Calculations on the reaction GeH4(g) + Cl* → H* + GeH3Cl(g) (exchange with a surface group; the two bonds swap partners) at a surface Si atom on chlorine-terminated Si(001)-2×1 surface with one phosphorus atom just beneath the reaction site (2.36 nm² supercell) with r²SCAN+rVV10 yield an interatomic distance of the newly created H-Si bond in the reaction product of 1.49 Å.
With transition-state theory on rev-vdW-DF2//r²SCAN+rVV10, we obtain for HfCl4 adsorbed on a full inhibitor layer of acetylacetone (enol) (bound by Hacac + OH* → C5H7O2* + H2O; 3.3 per nm²) on a-HfO$_2$ slab with 6.7 surface OH per nm² (1.19 nm² supercell, gas pressure 10 Pa) (remark: not checked against measurements; one patch of a glass that a learned potential made; the adsorbed precursor has a lower state, perhaps behind a barrier; with estimated vibrations) a log10 θ$_{eq}$ of the intact molecule at 250 °C, neglecting reactions of -11.0.
With r²SCAN + one-dimensional multiphonon theory with HSE06 coupling, we obtain for a Cu substitutional on In (Cu$_\text{In}$) in bixbyite In$_2$O$_3$ (space group Ia$\bar{3}$) (on In bonded to 6 O at 2.18 Å on average, magnetization 2 μB per cell at charge 0 and 1 μB per cell at charge -1, not the lowest-energy form at charge -1) (remark: one charge would lose its carrier to a band; such values missed their lab check badly, and real capture can be far faster) a direct multiphonon electron capture cross-section at room temperature, charge state 0 of 1.5e-19 cm².
Calculations on a metal with a share of the trapped electrons at interstitial H (charge -1; with two electrons trapped on metals) in InGaZnO$_4$ (amorphous, quench rate = 3 K/ps) with DFT-r2SCAN (remark: such values missed their lab check; a learned potential made the glass; some sites may ionize in a larger cell; most sites include a lasting rearrangement of the glass; most sites are probably less stable than at charge +1) yield a magnitude of the strongest ⁷¹Ga NMR quadrupolar coupling C_Q among 10 such Ga sites of 28.5 MHz and a ⁷¹Ga NMR C_Q magnitude spread (1σ, 10 sites where that atom is Ga) of 6.7 MHz.
With DFT-r2SCAN, we obtain for a P substitutional on C (P$_\text{C}$) in 4H-SiC (space group P6$_3$mc) (4H, q = +1, point group C3v) a mean P–Si distance (defect P to 4 Si neighbours) of 2.143 Å and a total spin moment m$_{spin}$ of 0 μ_B.
With harmonic transition-state theory on RPBE//rev-vdW-DF2, we obtain for the decomposition of surface-bound Mo(OH)F$_4$ to surface-bound MoOF$_4$ and hydrogen adatom on Mo(110) a log10(k$_1$/s⁻¹), forward step, T = 200 °C of 7.2, a log10(k$_1$/s⁻¹), forward step, T = 300 °C of 8.4, a log10(k$_1$/s⁻¹), forward step, T = 400 °C of 9.2 and a common logarithm of the rate constant of the back reaction in s⁻¹ per site, at 300 °C and unit coverages of 1.5.
Calculations on the gas-phase ion-pair formation e⁻ + WBr5 → WBr4⁺ + Br⁻ + e⁻ with ωB97M-V//ωB97X-D3(BJ) (remark: not checked against measurements) yield a thermodynamic threshold (T = 0 K) of 6.58 eV.
Calculations on Ge-O bond breaking by acid hydrolysis (H$_3$O⁺, aqueous) in the GeCl$_3$-OGeH$_3$ cluster model of GeO$_2$ (explicit solvation by 3 further H2O, 1 mol dm⁻³ etchant, by an associative mechanism) with ωB97M-V/SMD//B3LYP-D4 (remark: this method missed its lab check) yield a ΔE$_{el}$(separated reactants → reactant complex) of -27.1 kJ mol⁻¹, an electronic energy of transition state 1 (germanium–oxygen bond formation) referenced to the infinitely separated reactants of -13.7 kJ mol⁻¹, a relative electronic energy of the first intermediate (adduct, separated reactants = 0) of -22.8 kJ mol⁻¹, a ΔE$_{elec}$ of the H-transfer transition state TS2 vs. separated reactants of -10.1 kJ mol⁻¹, a ΔE$_{elec}$ of INT2 (adduct) vs. separated reactants of -11.8 kJ mol⁻¹ and a ΔE$_{el}$ of the H-transfer transition state TS3 vs. separated reactants of -8.3 kJ mol⁻¹.
Calculations on an individual F adatom on the bare Ta-terminated (0001) face of θ-phase TaN with rev-vdW-DF2 (remark: the same calculation in r2SCAN+rVV10 missed its lab check on barriers) yield a minimum activation energy for surface diffusion by hopping of 0.447 eV.
With PBEsol ΔSCF on r²SCAN+rVV10 geometries, we obtain for a surface Ti atom (bonded to H and 7 Si, and to Si of the adsorbate; level with the adsorbate-free surface's top heavy atom) beside reacted Si2H6 (split into 2 × SiH3 (on Si and Ti)) on bare C54-TiSi2(001) (coverage 0.64 per nm²) (remark: its lab check passed, but had no case like this; the thin slab distorts; the surface is metastable, as it has a lower form; other products may be lower) an E$_B$(Ti 2p3/2) − E$_B$(substrate Ti 2p3/2) of 0.51 eV.
With HSE06 ΔSCF on r²SCAN+rVV10 geometries, we obtain for a Hf atom (in C6H20HfN3O3Zr; bonded to 3 O, and to 2 O of the surface) of the adsorbed product of the step Hf-O-H* + Zr(NMe2)4 → Hf-O-Zr(NMe2)3* + HNMe2 (earlier: HfCl4 binds at O-H and loses Cl as HCl, then H2O replaces the grafted group's Cl with OH, releasing HCl (three times)) on hydroxylated α-cristobalite SiO$_2$(101) (single silanols, 4.9 OH/nm²) (adsorbed at a surface density of 0.61 × 10¹⁴ per cm²) (remark: its lab check passed, but had no case like this; its calibration, in a metal, may not carry over; the product may have lower forms; less sure, as electrons probably drifted into a level that the hole pulls down; less sure for a transition metal in a compound) a binding energy E$_b$ of the hafnium 4f7/2 level with respect to the vacuum level of the surface without adsorbates (calibrated to one measured line) of 22.46 eV.
With ωB97M-V/C-PCM//B3LYP-D4, we obtain for the aqueous cleavage of the Si-O bond of Si(OH)2-O in the ring Si(OH)2O(SiH2O)4 (a cluster model of SiO2) by H3PO4 (explicit solvation by 3 further H2O, 1 mol dm⁻³ etchant, by an associative mechanism) (remark: this method missed its lab check) a reactant-complex free energy at 25 °C, referenced to the free reactants of 9.6 kJ mol⁻¹, a relative Gibbs energy of intermediate 1 (adduct, 25 °C, separated reactants = 0) of 53.1 kJ mol⁻¹, a ΔG of TS2 vs. separated reactants (H transfer, 25 °C) of 60.7 kJ mol⁻¹, a Gibbs energy ΔG of the 2nd intermediate (addition complex) relative to the infinitely separated reactants at 25 °C of 60.9 kJ mol⁻¹, a ΔG(TS3, Si–O cleavage) vs. separated reactants at 25 °C of 62.9 kJ mol⁻¹ and a free energy of the product complex with respect to the isolated reactants at 25 °C of 22.0 kJ mol⁻¹.
With r²SCAN+rVV10, we obtain for polar orthorhombic ZrO$_2$ with Si substituting for 6.25% of the cations ((001) film, -2% epitaxial strain, one Zr$_{30}$Si$_2$O$_{64}$ SQS supercell) (remark: not checked against measurements) a lattice parameter a of 5.200 Å, a lattice constant b of 4.948 Å and a c-axis lattice constant of 5.126 Å.
Calculations on an In atom (bonded to 6 O; to 5 O without the defect; 3.81 Å from the defect) at an O vacancy holding one H (charge +1; as H on metal; the missing O was bonded to 2 Ga and 1 Zn; nearest metals Ga at 1.7 Å, Zn at 1.9 Å, Ga at 2.1 Å, Ga at 2.9 Å and In at 3.5 Å) in amorphous In-Ga-Zn oxide (In:Ga:Zn = 1:3:2) with LAK on r²SCAN geometries (remark: such values missed their lab check, which had only other elements; a learned potential made the glass) yield a ¹¹⁵In quadrupolar coupling constant C_Q of 173 MHz.
Calculations on O-deficient site (V_O) with added F close to the a-HfO$_2$/a-InGaZn$_4$O$_7$ interface (at a depth of 1.8 Å in amorphous InGaZn$_4$O$_7$ from interface 1) with DFT-r2SCAN (remark: one site in one model; a lower structure may be missing; not checked against measurements) yield a detachment energy of fluorine as a free atom when the Fermi level lies at the valence band edge of amorphous InGaZn$_4$O$_7$ of 3.15 eV, a dissociation energy for release of a free F atom, E$_F$ at midgap of a-InGaZn$_4$O$_7$ of 3.81 eV and a dissociation energy for release of a free F atom, E$_F$ = E$_{CBM}$ of a-InGaZn$_4$O$_7$ of 4.47 eV.
With r²SCAN+rVV10, we obtain for BuNH2 adsorbed on Si(100)-(2×1), with one H on each dimer atom (coverage 0.85 per nm², intact) a minimum nonbonded H(ads)···H(surf) distance of 2.26 Å.
With r²SCAN+rVV10, we obtain for acetic acid adsorbed on chlorinated rutile TiO2(110), with 2.6 terminal Cl and 2.6 bridging Cl per nm² (intact molecule, surface coverage 0.87 nm^-2) (remark: not checked against measurements; depends on the slab's thickness) an adsorption energy E$_{ads}$ (negative = exothermic) of -1.73 eV.
With HSE06 at r²SCAN's lattice, we obtain for the Sn-H pair (Sn$_\text{Ge}$–H$_\text{i}$) in zinc-blende Si$_{0.5}$Ge$_{0.5}$ (space group F$\bar{4}$3m) (an ordered alloy, charge -1, C3v symmetry, local vibrational mode: the 2nd highest of 4, a bend or wag of H across its bond to Si, 2-fold degenerate) (remark: the cell may be too small) a harmonic frequency calculated in the 64-atom host supercell with one k-point of 840 1/cm.
With rev-vdW-DF2//r²SCAN+rVV10, we obtain for the reaction AlMe3 → AlMe2* + Me* (AlMe3 = trimethylaluminium) at a full inhibitor layer of butanethiol (bound by BuSH → C4H9S* + ½ H2; 5.7 per nm²), less one molecule per cell, on bare Ru(0001) (1.57 nm² cell) (remark: not checked against measurements; the top may be a constrained point on the way into the layer) an E$_{TS}$ − E(separated reactants) of -0.26 eV.
Calculations on a Sr substitutional on Cu (Sr$_\text{Cu}$) in cuprite Cu$_2$O with DFT-HSE06 (remark: a further charge may be stable; this method missed its lab check) yield an upper limit of the stable charge-state range of 1 e and a lowest stable net charge of 0.00 e.
With r²SCAN+rVV10, we obtain for an N atom (in C6H18HfN3; bonded to 2 C and Hf) of the adsorbed product of the step Hf(NMe2)4 → Hf(NMe2)3* + NMe2* on bare monoclinic ZrO2(-111) (coverage 0.75 per nm²) (remark: the product may have lower forms) a N-C bond distance of 1.45 Å, a N-Hf bond distance of 2.03 Å and a height above the topmost non-hydrogen atom of the adsorbate-free surface of 2.8 Å.
With r²SCAN+rVV10, we obtain for Ru_2 on TiN(111) whose next N layer is fully replaced by O (remark: an idealized termination; this method missed its lab check; reactions weren't searched for, so a lower one may exist) an energy of the surface-bond-breaking configuration relative to the lowest-energy intact configuration of -1.09 eV.
Calculations on the intermediate in the aqueous cleavage of the Si-C bond of Si(OH)F2-CH3 (a cluster model of a low-k organosilicate) by OH⁻ (3 further explicit waters, etchant at 1 mol/L, associative path; at this point: adduct) with B3LYP-D4/C-PCM yield a Si–C(leaving group) distance of 1.872 Å.
With LAK ΔSCF on r²SCAN geometries, we obtain for an In atom (neighbours O at 2.09, 2.14, 2.14, 2.19 and 2.28 Å; nearest metal In at 3.03 Å; 3.03 Å from the defect) at interstitial H (charge +1; as a hydroxyl; nearest metals In at 2.6 Å, In at 2.7 Å, In at 2.7 Å, In at 3.0 Å and Ga at 3.0 Å) in amorphous In-Ga mixed oxide with a molar In-to-Ga ratio of 1:1 (remark: not checked against measurements; a learned potential made the glass; includes a lasting rearrangement of the glass; without the cell's charged background, about 0.2 eV higher per unit of positive charge) an In 3d binding energy relative to the average for indium in the defect-free film of 0.74 eV.